ordered InSe<sub>0.75</sub>S<sub>0.25</sub> (space group P-6m2) | optB88-vdW (remark: doubtful: it includes the strain energy of another functional's geometry) | energy relative to the P3m1 ordering with 17% unlike pairs: -0.095 meV per atom
GaAlN2 (space group P3m1), P3m1 order with 50% unlike pairs | r2SCAN+D3(BJ) (remark: doubtful: it includes the strain energy of another functional's geometry) | energy relative to the P3m1 ordering with 17% unlike pairs: 1.414 meV per atom